First-principles data

At the TASK level, P on Si's site with added H near the interface of SiO2 on Si0.75Ge0.25(001) strained to Si (at a depth of 3.5 Å in the Si$_{0.75}$Ge$_{0.25}$ from interface 1) (remark: one site in one model; shallow levels aren't counted; the passivant doesn't stay bonded at the defect) shows a charge state with the lowest formation energy at every Fermi level in the Si$_{0.75}$Ge$_{0.25}$ gap of 0.00 e.